[r2SCAN+rVV10] inverse spinel diiron nickel tetraoxide [Imma], Co_Ni center, 1 out of 4: energy of substitution = -0.25 eV
[DFT (PBEsol)] ScTiCu4GaAl [P4/mmm], Zn_Cu center, 1 out of 16: energy of substitution = 0.27 eV
[hybrid DFT (HSE06)] NiCuZnAl [P4mm], Pb_Al center, 1 out of 8 (remark: doubtful: it includes the strain energy of another functional's geometry): energy of substitution = 2.46 eV
[SOGGA] CaV2O6 [C2/m], Se substituting for O (site 1 of 3), 1 in 36: energy of substitution = 3.27 eV
[DFT (r2SCAN)] Lu4NiGa12 [Im-3m], Hf_Lu center, 1 out of 8 (remark: doubtful): energy of substitution = 0.95 eV
[r2SCAN+D3(BJ)+SOC] Ti4TaRu [C2/m], Zr substituting for Ti (next to 1 Ru), 1 in 24 (remark: doubtful: it includes the strain energy of another functional's geometry): energy of substitution = 0.52 eV
[DFT (r2SCAN)] InAl2C [P63/mmc], Pb substituting for In, 1 in 8: energy of substitution = 0.44 eV
[optB88-vdW] Ti6IrPd [Pm-3], Ag_Ir center, 1 out of 4 (remark: doubtful: it includes the strain energy of another functional's geometry): energy of substitution = 2.24 eV
[hybrid DFT (HSE06)] rock-salt lead monosulfide, Pd_Pb center, 1 out of 16 (remark: doubtful: it includes the strain energy of another functional's geometry): energy of substitution = 2.59 eV
[PET-OMAD-S (machine-learned potential)] Ca5PdGa2 [Fmmm], Cd substituting for Ga, 1 in 8: energy of substitution = 0.52 eV
[MACE-MPA-0 (machine-learned potential)] luzonite Cu3AsS4, Pb_Cu center (site 1 of 2), 1 out of 15: energy of substitution = 0.69 eV
[rVV10] Sn2ZrF8 [C2/m], Bi_Sn center, 1 out of 6: energy of substitution = 1.88 eV
[PET-MAD-S 1.6 (machine-learned potential)] Ir4Cu [I4/m], Ag_Cu center, 1 out of 8: energy of substitution = 1.21 eV
[PET-OMAD-S (machine-learned potential)] MgCu4Bi [F-43m], As_Bi center, 1 out of 4: energy of substitution = -0.09 eV
[DFT (PBEsol)] SnB2TiO6 [R-3], V substituting for Ti, 1 in 4: energy of substitution = 2.61 eV
[rVV10] HfZrS3Te [P2/m], Sb_Hf center (4-fold site), 1 out of 4: energy of substitution = 3.77 eV
[DFT (r2SCAN)] Cr3GeC [Cmcm], Ga_Ge center, 1 out of 6 (remark: doubtful: the cell isn't fully relaxed): energy of substitution = -0.20 eV
[DFT (PBEsol)] rock-salt zirconium(IV) carbide, Cd_Zr center, 1 out of 16: energy of substitution = 6.74 eV
[DFT-LDA] β-NaFeO2-type magnesium silicon nitride, B_Si center, 1 out of 8 (remark: doubtful: it includes the strain energy of another functional's geometry): energy of substitution = 3.66 eV
[DFT (r2SCAN)] blue gold (AuIn2), Mn_Au center, 1 out of 8 (remark: doubtful: a missing or small moment may come from starting with too little spin, or none): energy of substitution = 2.54 eV
[hybrid DFT (HSE06)] Nb2Pd [P4/nmm], Cu_Pd center, 1 out of 8 (remark: doubtful: it includes the strain energy of another functional's geometry): energy of substitution = 0.94 eV
[DFT (PBEsol)] La2CoGe2 [C2/m], Y substituting for La (11-fold site), 1 in 12: energy of substitution = 0.00 eV
[DFT (r2SCAN)] Sn8Ge3Si5 [Pm], As_Sn center (site 2 of 8), 1 out of 16: energy of substitution = 0.08 eV
[DFT (PBEsol)] WPt6Ag [P4/mmm], Li_Ag center, 1 out of 4: energy of substitution = -1.43 eV